DFT results

Within r²SCAN, a scandium-on-cobalt substitution (Sc_Co) in tetragonal Co2B (dicobalt boride) (space group I4/mcm) (1 in 16) is found to have a substitution energy of 0.24 eV.

Within HSE, a lead-on-gallium substitution (Pb_Ga) in tetragonal PtPdAgGa (space group P4mm) (1 in 8) is found to have a substitution energy of 2.37 eV.

Within SCAN, the (11-20) surface plane of trigonal ordered Mg0.5Hg0.5Te (space group P3m1) (4.6 Å film) (remark: doubtful: it includes the strain energy of another functional's geometry) is found to have a surface energy γ of 0.21 J m-2.

Within GGA-PBEsol, a neutral native aluminum interstitial (Al_i) in trigonal Al3N2As (space group P3m1) (48-atom cell, from the pure elements) is found to have a defect formation energy of 2.05 eV.

Within LDA, a neutral zirconium-on-gallium antisite defect (Zr_Ga) in hexagonal Zr4GaSnC2 (space group P-6m2) (32-atom cell) is found to have a mean density of states in a window of roughly ±0.4 eV centred on E_F of 0.426 states/eV per atom.

A neutral phosphorus-on-aluminum antisite defect (P_Al) (site 5 of 5) in trigonal InAl5N5P (space group P3m1) (48-atom cell, from the pure elements) was studied in GGA-PBEsol, where its defect formation energy equals 4.52 eV.

Within vdW-DF3-opt1, a nickel-on-palladium substitution (Ni_Pd) in trigonal K2PdF6 (potassium hexafluoropalladate(IV)) (space group P-3m1) (1 in 6) is found to have a theoretical max. energy gap near E_F of 1.540 eV and a theoretical E_LUMO − E_HOMO of 1.540 eV.

Within GGA-PBEsol, a silicon-on-platinum substitution (Si_Pt) in damiaoite (PtIn2) (25% Si) is found to have a mean density of states in a window of roughly ±0.4 eV centred on E_F of 0.302 states/eV per atom.

Within GGA-PBEsol, tetragonal Au5Cu4 (space group I4/mmm) is found to have a formation energy of -0.03 eV per atom.

The (100) surface plane of orthorhombic SrAuP (space group Immm) (4.3 Å film) was studied in r2SCAN+SOC, where its VBM depth below vacuum equals 3.77 eV.

Within HSE, an yttrium-on-strontium substitution (Y_Sr) (site 1 of 2) in pseudowollastonite-type strontium metasilicate (1 in 6) is found to have a theoretical max. energy gap near E_F of 6.017 eV and a theoretical E_LUMO − E_HOMO of 0.000 eV.

The (11-20) surface plane of rhombohedral HgAsP (space group R3m) (5.2 Å film) was studied in GGA-PBEsol, where its surface energy γ equals 0.37 J m-2.

Within LC-ωPBE, a neutral manganese-on-indium antisite defect (Mn_In) (site 1 of 2) in monoclinic MnIn2S2Se2 (space group C2) (35-atom cell) is found to have a theoretical E_LUMO − E_HOMO of 3.748 eV, a net μ_spin per cell of 29 Bohr magnetons and a maximum local spin moment of 4.468 Bohr magnetons.

Within GGA-PBEsol, a neutral native germanium interstitial (Ge_i) in monoclinic Sn3Ge8C3 (space group Cm) (42-atom cell) is found to have a largest host-atom relaxation distance of 1.857 Å.

Within HSE, tetragonal TiNb2Ga2 (space group P4/mbm) (remark: doubtful: it includes the strain energy of another functional's geometry) is found to have a formation energy of -0.46 eV per atom.

CrPt (space group P4/mmm) was studied in HSE, where its mean density of states in a window of roughly ±0.4 eV centred on E_F equals 0.607 states/eV per atom, its degree of spin polarisation around E_F equals 34.03 % and its maximum local spin moment equals 3.103 Bohr magnetons. Experimentally, CrPt (CuAu (L1_0) type, P4/mmm) has an ordered moment of 2.24 μB (for Cr, 298 K, neutron diffraction).